{"formula": "MoSe2", "case": "sheet", "xc": "CHGNet 0.3.0 (machine-learned potential)", "minimum optical phonon frequency ω_min at the Γ point (imaginary modes negative) [cm⁻¹]": 117.9}
{"formula": "SnCoNi2", "sg": "#216", "xc": "WC", "remark": "not the ground state", "minimum optical phonon frequency ω_min at the Γ point (imaginary modes negative) [cm⁻¹]": 188.6}
{"formula": "AlInCu2O4", "sg": "#164", "xc": "MACE-MPA-0 (machine-learned potential)", "minimum optical phonon frequency ω_min at the Γ point (imaginary modes negative) [cm⁻¹]": 48.42}
{"formula": "A15 Ta3Si", "sg": "Pm-3n", "xc": "GGA-PBEsol", "minimum optical phonon frequency ω_min at the Γ point (imaginary modes negative) [cm⁻¹]": 43.44}